Ag/Cu(110) (single adatom, 3% biaxial tensile strain) | transition-state theory on RPBE with r²SCAN+rVV10's prefactor (remark: not checked against measurements) | hopping rate per path in the easiest direction at 25 °C: 3.8e+08 s⁻¹ | hopping rate per path in the easiest direction at 100 °C: 2e+09 s⁻¹ | hopping rate per path in the easiest direction at 250 °C: 1.4e+10 s⁻¹ | hopping rate per path in the easiest direction at 400 °C: 3.9e+10 s⁻¹
SiH3CH3* on NbSi2(10-12) (Si-terminated) with 9.1 Cl per nm² pre-adsorbed, A = 1.53 nm² | r²SCAN+rVV10//rev-vdW-DF2 (remark: the same calculation in rev-vdW-DF2 missed its lab check on clean surfaces; the surface itself rearranges; an adsorbed state may be short-lived; the layer has a lower arrangement that the search missed; the search may have missed a lower arrangement of the layer; may include a further rebuilding of the surface; it binds differently on the clean surface) | adsorption energy relative to that on the clean surface (positive = destabilized): 0.59 eV
an extra Zn atom in amorphous MgSiO3, charge 0, mean over cells' lowest sites | DD-PBE0 on r²SCAN geometries (remark: not checked against measurements; a learned potential made the glass) | solution energy with a gas-phase Zn atom as reference: 0.10 eV
Ge-O bond cleavage of Ge(OH)F2-OSiH3 (model of SiGe oxide) by H2O2 in water, O-O bond of the H2O2 preserved, associative pathway, 3 additional explicit waters, etchant concentration 1 mol/L | ωB97M-V/C-PCM//B3LYP-D4 (remark: this method missed its lab check) | ΔG of the reactant complex vs. separated reactants (25 °C): 26.8 kJ mol⁻¹ | relative Gibbs energy of intermediate 1 (adduct, 25 °C, separated reactants = 0): 11.9 kJ mol⁻¹ | G_rel of intermediate 2 (adduct, 25 °C, reference: reactants at infinite separation): 19.6 kJ mol⁻¹ | ΔG(TS3, Ge–O formation) vs. separated reactants at 25 °C: 31.5 kJ mol⁻¹ | Gibbs free energy of the third intermediate (adduct) relative to the separated reactants at 25 °C: 18.8 kJ mol⁻¹ | ΔG(TS4) vs. separated reactants (H transfer, 25 °C): 23.5 kJ mol⁻¹
α-cristobalite SiO2(101) with 4.9 single silanols per nm², band of the Si-O stretch of OH bonded to Si (mixed with the bend of OH bonded to Si; motion of the slab's own bonds; 5 modes per cell) at the reacting site before the step O-SiMe3* + Sn(NMe2)4 → O-Sn(NMe2)3* + SiMe3(NMe2) (earlier: SiMe3(NMe2) binds at O-H and loses NMe2 as HNMe2), 1.6 nm² cell | PBEsol | average interatomic distance in the bonds that stretch: 1.641 Å
Al(CH3)2Cl* → Al(CH3)2* + Cl* on Al/Ni-terminated NiAl(110) with 3.7 Cp/nm² preadsorbed, A = 1.64 nm² | rev-vdW-DF2 (remark: this method missed its lab check on clean surfaces' barriers; only an estimate, as no saddle converged) | energy barrier for the surface reaction from the adsorbed initial state: 1.13 eV | TS energy vs. gas-phase reactant: 0.42 eV
gaseous Sb(SiMe3)Cl2, name: dichloro(trimethylsilyl)antimony | binary-encounter-Bethe (BEB) theory on Hartree-Fock orbitals with an ωB97M-V threshold (remark: not checked against measurements) | Maxwellian-averaged ionization rate coefficient at an electron temperature of 2 eV: 6.7e-16 m³/s | Maxwellian-averaged ionization rate coefficient at an electron temperature of 3 eV: 5e-15 m³/s | Maxwellian-averaged ionization rate coefficient at an electron temperature of 5 eV: 3.2e-14 m³/s | Maxwellian-averaged ionization rate coefficient at an electron temperature of 10 eV: 1.6e-13 m³/s
zinc-blende GaAs [F-43m], vacancy of As next to interstitial H, net spin 0 μB at charge +2 and 1 μB at charge +1, in a metastable form at charge +1 | HSE06 + one-dimensional multiphonon theory (remark: one charge is never the lowest (negative U); one vibration describes it poorly; such values missed their lab check badly, and real capture can be far faster) | hole capture cross section by direct multiphonon emission at 150 K for the defect in charge state +1: 1.4e-16 cm² | hole capture cross section by direct multiphonon emission at 450 K for the defect in charge state +1: 7.3e-16 cm² | nonradiative hole capture coefficient at 300 K, direct multiphonon emission, for a centre initially in charge state +1: 7.5e-09 cm³/s | activation energy of the hole capture cross section near 300 K for charge state +1: 0.03 eV
gas-phase reaction Zr(OtBu)4 → Zr(OH)(OtBu)3 + Me2C=CH2 | ωB97M-V//PBE0-D3(BJ) (remark: not checked against measurements) | Gibbs energy change on reaction at 298 K and 1 bar: 18 kJ mol⁻¹ | Gibbs energy change on reaction at 500 K and 1 bar: -22 kJ mol⁻¹
bare InAs(110), etch step *AsH2 + *AsH → *As + AsH3(g) (AsH3 forming from AsH2 and a neighbouring AsH; once the site has reacted with 3 HBr), 1.57 nm² cell | transition-state theory on ωB97M-V//r²SCAN+rVV10 (remark: not checked against measurements; a higher saddle may lie on the way; the initial surface may have a lower form) | log10 of the barrier-crossing rate constant in s⁻¹ at 25 °C: -14.9 | log10 of the barrier-crossing rate constant in s⁻¹ at 250 °C: -2.7 | log10 of the barrier-crossing rate constant in s⁻¹ at 600 °C: 3.9
bare monoclinic ZrO2(-111), Cl atom (bonded to Al) of intact adsorbed AlCl3, coverage 0.75 per nm² | HSE06 ΔSCF on r²SCAN+rVV10 geometries (remark: its lab check passed, but had no case like this; at best metastable, as a reacted form is lower) | binding energy Eb of the chlorine 2p3/2 level with respect to the vacuum level of the surface without adsorbates (calibrated to one measured line): 204.02 eV
amorphous Ga-Zn oxide (Ga:Zn = 1:1), O atom (bonded to 2 Ga and 1 Zn; 2.90 Å from the defect) at an O vacancy holding one H (charge +1; as H on metal; the missing O was bonded to 2 Ga and 1 Zn; nearest metals Ga at 1.8 Å, Ga at 2.7 Å, Zn at 3.0 Å, Zn at 3.5 Å and Ga at 3.6 Å) | r²SCAN (remark: not checked against measurements; a learned potential made the glass; without the cell's charged background, about 0.2 eV higher per unit of positive charge; with the core hole its sign may differ) | initial-state contribution to the O 1s binding energy shift from the average over O atoms in the defect-free film: 0.12 eV | defect-induced initial-state shift in the O 1s binding energy of the same atom: 0.05 eV
alpha-Al2O3, Mg–C defect pair (Mg(Al)–C(O)), most favourable atomic arrangement for each defect charge | HSE06 (remark: the supercell may bias an open shell's anisotropy; not checked against measurements) | slope of defect formation energy vs. (001) biaxial tensile strain, charge state -1, Fermi level at VBM: -314 meV/% | strain derivative of the defect formation energy for uniaxial stress along [100] (tensile strain positive), charge state -1, EF at the VBM, minimum over defect orientations: -139 meV/% | upper limit over orientations of the formation energy vs. tensile strain slope, uniaxial stress along [100], charge -1, Fermi energy at the valence band edge: -83 meV/%
wurtzite GaN [P63mc, no. 186], N–Mn defect pair (N(i)–Mn(Ga)), charge 0, spin 5/2, about C1 symmetry, nucleus: Mn with 5 N at 1.89 to 2.07 Å, part of the defect and with the most spin | HSE06 (remark: a state with opposed spins is lower; not HSE06's ground state) | Voronoi spin population of the atom: 3.903 electrons | site-projected net spin of s character (PAW sphere): 0.024 electrons | atomic p spin population ρp (PAW sphere): 0.065 electrons | atomic d spin population ρd (PAW sphere): 3.721 electrons
bimolecular gas-phase abstraction step SiCl3 + RhF6 → SiCl3F + RhF5 | CCSD(T)//ωB97X-D3(BJ) (remark: the same calculation in ωB97M-V missed its lab check on transition metals' reaction enthalpies) | ΔH of reaction at 298 K: -481.1 kJ mol⁻¹
one hydrogen atom introduced into the amorphous Ru37Ta37N26 structure, single periodic cell, highest barrier point of the easiest cell-spanning diffusion path, surrounded by Ru at 1.68 Å, Ru at 1.69 Å, Ta at 1.89 Å, static energies without ZPE | r²SCAN (remark: not checked against measurements; for H in metallic glasses such barriers are mostly above the measured ones; a learned potential made the glass) | energy barrier to permeation per permeating atom measured from gas-phase H2: 0.53 eV | activation energy of the diffusion coefficient: 0.86 eV
amorphous In-Ga oxide (In:Ga = 1:5), O atom (bonded to 1 In and 2 Ga; 3.82 Å from the defect) at interstitial H (charge +1; as a hydroxyl; nearest metals Ga at 2.3 Å, Ga at 2.5 Å, Ga at 2.6 Å, Ga at 3.0 Å and Ga at 3.2 Å) | r²SCAN (remark: not checked against measurements; a learned potential made the glass; without the cell's charged background, about 0.2 eV higher per unit of positive charge; with the core hole its sign may differ) | initial-state contribution to the O 1s binding energy shift from the average over O atoms in the defect-free film: -0.35 eV | defect-induced initial-state shift in the O 1s binding energy of the same atom: 0.11 eV
zinc blende AlN with B on 8.33% of the cation sites and Y on 8.33% of the cation sites, stress-free, one quasi-random Al40B4Y4N48 cell | LDA (remark: not checked against measurements) | lattice parameter a: 4.351 Å
CH3CH2OH* → CH3CH2O* + H* on acac-precovered Ir(111) (3.1 acac/nm²), 1.61 nm² cell, acac: acetylacetonate | optB88-vdW//rev-vdW-DF2 (remark: the same calculation in rev-vdW-DF2 missed its lab check on clean surfaces' barriers; the layer has a lower arrangement that the search missed; the layer rearranges into a lower form than its reference; the search may have missed a lower arrangement of the layer; the clean surface's cell may differ in width) | TS energy shift, covered minus clean surface, gas-referenced: 0.40 eV
HfF4(100) surface, ligand transfer F* + Ga(CH3)3 → CH3* + GaF(CH3)2, which hands CH3 to a top Hf atom (originally bonded to 6 F), cell area 1.52 nm² | r²SCAN+rVV10 | ZPE correction to the activation energy from the adsorbed state: -0.02 eV | ZPVE correction to the saddle-point energy relative to isolated reactants: 0.07 eV | ΔZPE of adsorption before reaction: 0.09 eV | reaction ZPE change, ΔZPE_rxn (separated products minus separated reactants): -0.02 eV
single N atom on free-standing monolayer 1H-WS2 with two S vacancies, one per face, as close together as possible | r²SCAN+rVV10 (remark: barely checked against measurements) | E_ads at the preferred site (vs. isolated atom, > 0 if bound): 6.40 eV | deepest-site binding energy relative to ½ N2 (negative if favourable): -1.62 eV | change in adsorption energy from the pristine sheet to the deepest site, negative if more strongly bound: -5.49 eV
LuSi [Cmcm], antisite disorder, long-range order parameter 0.75, where 1 is ordered and 0 random | PBEsol (remark: the lattice partly rebuilt itself on relaxing; a cell changed shape, which a film might not allow; not fully relaxed) | density: 8.29 g/cm³ | relative volume difference from the pristine crystal with the same number of sites (uncertain by 0.5 percentage points or more): 3.7 %
cubic InP (indium phosphide) [F-43m, no. 216], primary P recoil, 144-atom simulation box at 0 K, one trajectory at recoil energy 14.3 eV, 4 bonded In neighbours, knock-on along [-0.2 -1 -0.57] at 29° to the direction towards one of them, In atom 2.2 Å forward along the recoil axis and 1.2 Å off it | r²SCAN molecular dynamics | recoil atom kinetic energy after 3.59 fs: 13.63 eV | recoil atom kinetic energy after 6.06 fs: 12.26 eV | recoil atom kinetic energy after 8.69 fs: 9.93 eV | recoil atom kinetic energy after 11.67 fs: 7.01 eV | recoil atom kinetic energy after 17.19 fs: 5.56 eV | recoil atom kinetic energy after 26.14 fs: 6.58 eV
F diffusion in the fcc Rh matrix, away from grain boundaries | r²SCAN (remark: this method missed its lab check) | migration energy of the F–vacancy pair on Rh sites: 1.91 eV | F interstitial migration energy barrier: 1.04 eV
hydroxylated m-HfO2(-111) with 2.3 terminal OH, 2.3 bridging OH and 2.3 H2O per nm², surface O atom (bonded to 3 Hf, and to Ta of the adsorbate; 1.2 Å below the adsorbate-free surface's top heavy atom) beside the adsorbed product of the step O-H* + Ta(NMe2)5 → O-Ta(NMe2)4* + HNMe2, at a coverage of 0.76/nm² | PBEsol ΔSCF on r²SCAN+rVV10 geometries (remark: its lab check passed, but had no case like this; the product may have lower forms) | binding energy Eb of the oxygen 1s level with respect to the vacuum level of the surface without adsorbates (calibrated to one measured line): 534.88 eV | O 1s chemical shift referenced to the substrate's own O 1s line: 0.00 eV
As impurity at the bcc-Mo Σ11(332)[1-10] STGB, solute on the most highly compressed Mo site, 0.93 nm² of boundary per solute atom | r²SCAN (remark: this method missed its lab check) | solute segregation energy, referenced to a substitutional site in bulk Mo (negative values favour segregation): -0.49 eV
BN, recoiling N atom, hexagonal BN structure, bonded to 3 B, 192-atom cell at 0 K, at r2SCAN+rVV10's lattice, kicked along [-0.1 -0.52 0.62 1], 77° from pointing at a bonded neighbour, on a line that passes 1.2 Å from the B atom 3.0 Å ahead, one trajectory after a recoil of 24.8 eV | r²SCAN molecular dynamics | recoil atom kinetic energy after 25.64 fs: 3.01 eV | recoil atom kinetic energy after 38.74 fs: 2.09 eV | recoil atom kinetic energy after 58.81 fs: 0.33 eV | recoil atom kinetic energy after 88.11 fs: 0.51 eV | recoil atom kinetic energy after 130.6 fs: 0.31 eV
Si (Fd-3m) with N on 0.463% of the Si sites (2.3×10²⁰ cm⁻³), periodic array of neutral dopants, at the undoped r2SCAN lattice, site symmetry 3m, no spin-orbit coupling | r²SCAN (remark: not checked against measurements; another form is close in energy, and other methods may prefer it; other states lie between the host-like edges) | calculated ΔEg on doping (host-like band edges): 0.006 eV
cubic AlSb (aluminum antimonide) [F-43m, no. 216], Si at the Al position (Si(Al)), q = -1, Si relaxed off-site to a vacancy–interstitial-like geometry, no electron–phonon scattering, defect density 1e20 cm⁻³ | PBEsol (partly with r²SCAN force constants) + T-matrix and Boltzmann transport (remark: the same calculation in r2SCAN missed its lab check on dopants that give free carriers; the defect's scattering is probably a little low; from a small supercell, whose images affect the defect strongly) | phonon thermal conductivity at 300 K with defect-induced force-constant changes but no mass difference: 13.6 W/m-K
hexagonal Pd2Si (palladium silicide) [P-62m, no. 189], W(i) migration | r²SCAN (remark: not checked against measurements; a lower, disordered structure isn't counted; the whole cell distorts, so it may depend on the cell's size) | migration energy in the (001) plane: 2.08 eV | activation energy for migration in three dimensions: 2.37 eV | dissolution energy of W at the rate-limiting saddle point (reference: bulk tungsten): 4.82 eV
GaSb (110) surface, otherwise clean, reaction H* + H* → H2(g) (recombinative desorption) at two top atoms that face each other across a trough (Ga-H and Sb-H), surface supercell of 1.58 nm² | rev-vdW-DF2//r²SCAN+rVV10 (remark: r2SCAN+rVV10 missed its lab check on barriers) | forward reaction barrier, Ea,fwd: 0.51 eV | reverse activation barrier measured from the adsorbed final state: 1.03 eV
C dangling bond (backed by three Si, a C adatom over a second-layer C) near the interface of SiO2 on the polar faces of 4H-SiC (model 2), 0.5 Å into the amorphous SiO2 from interface 1, the Si face, (0001), of 4H-SiC against SiO2, total charge 0, reaction: C• + H2 → C-H + H | LC-ωPBE + transition-state theory with a kT/h prefactor (remark: one path at one site in one model; the released atom ends up bonded, not free; the same calculation in HSE06 missed its lab check) | log10(kf/s⁻¹) with zero-point energy correction at 125 °C: 9.7 | log10(kf/s⁻¹) with zero-point energy correction at 400 °C: 11.2 | log10(k_rev/s⁻¹) with zero-point energy correction at 125 °C: -26.7 | log10(k_rev/s⁻¹) with zero-point energy correction at 400 °C: -10.3